Calculated properties

formula; space group; system; method; remark; phonon mean free path (MFP) at which cumulative κ reaches 50% of the total [nm]
ZnInGaO4; #160; Fe(In), RTA at 300 K, ordered configuration, 1×10²⁰ cm⁻³ defects in the +2 charge state with 3 unpaired electrons each, without scattering by free carriers; PBEsol (partly with r2SCAN force constants) + T-matrix and Boltzmann transport; "the same calculation in r2SCAN missed its lab check on dopants that give free carriers; the defect's scattering is probably a little low; leaves out scattering by the defect's spin or reorientation; the change in the bonds probably reaches beyond the atoms calculated; the real, disordered material conducts heat much less well"; 230